monoclinic Ta6Mo (C2/m) by DFT-r2SCAN → real permittivity ε′ at 633 nm -1.2, optical dielectric constant (imaginary part, 633 nm) 14
orthorhombic La4Ni3Ge (Pmm2) by DFT-r2SCAN → real permittivity ε′ at 633 nm 1.8, optical dielectric constant (imaginary part, 633 nm) 23
tetragonal Y3RhPd2 (P4/mmm) by DFT-r2SCAN → real permittivity ε′ at 633 nm -5.4, optical dielectric constant (imaginary part, 633 nm) 9.3
monoclinic Na6CdGe2 (C2/m) by DFT-r2SCAN → real permittivity ε′ at 633 nm -0.44, optical dielectric constant (imaginary part, 633 nm) 19
orthorhombic Ba4Au3Br (Cmmm) by DFT-r2SCAN → real permittivity ε′ at 633 nm -5.0, optical dielectric constant (imaginary part, 633 nm) 2.2
rhombohedral Ta2Cr3Ge (R-3m) by DFT-r2SCAN → real permittivity ε′ at 633 nm 2.5, optical dielectric constant (imaginary part, 633 nm) 30
orthorhombic silver selenide (Cmcm) by DFT-r2SCAN → real permittivity ε′ at 633 nm 12, optical dielectric constant (imaginary part, 633 nm) 9.5
Zn2Ga4Al5 (P-1) by DFT-r2SCAN → real permittivity ε′ at 633 nm -53, optical dielectric constant (imaginary part, 633 nm) 29